Calculated properties

Compound, Symmetry, Theory, Specific surface energy [J/m²]
GeS2(01-11) surface, P3221, r2SCAN+rVV10, 0.34